Within optB86b-vdW, a bilayer of WSSe (Se-W-S from the bottom) on MoSSe (Se-Mo-S from the bottom) midway between AbA BaB and AbA CbC stacking (anion positions in capital letters, lowest plane first, strained to remove the lattice mismatch) (remark: not checked against measurements) is found to have an electrostatic potential step (vacuum above minus below) of -1350.1 mV.
a bilayer of α-In2Se3 (fourfold side down) in AbBcA BcCaB stacking (stacking written from the bottom layer up, anion sites capitalized) was studied in HSE06-D3(BJ) on r2SCAN+rVV10 geometries (remark: not checked against measurements; a layer's own planes slip at some shifts, so it may keep its form only by symmetry), where its electrostatic potential step (vacuum above minus below) equals -2768.2 mV.
a bilayer of H-WSTe (Te-W-S from the bottom) on MoSe2 in AbA CbC stacking (sites lettered from the bottom, anions in capitals, strained to a common lattice) was studied in rev-vdW-DF2 (remark: not checked against measurements), where its electrostatic potential step (vacuum above minus below) equals -1214.0 mV, its interlayer shear mode of rigid layers equals 8.5 cm-1 and its interlayer breathing mode of rigid layers equals 25.1 cm-1.
an AbA BcB-stacked WSe₂ bilayer at 0° twist (in-plane lattice strained +4% along both axes, site letters run upward, cations lowercase and anions uppercase) was studied in HSE06-D3(BJ) on r2SCAN+rVV10 geometries (remark: not checked against measurements), where its electrostatic potential step (vacuum above minus below) equals -57.4 mV.
a 5-layer stack of BN in Ab Ca Ac Ba Ab stacking (stacking written from the bottom layer up, anion sites capitalized) was studied in HSE06-D3(BJ) on r2SCAN+rVV10 geometries (remark: not checked against measurements), where its electrostatic potential step (vacuum above minus below) equals -233.2 mV and its out-of-plane 2D polarization (positive upward) equals -2.065 pC/m.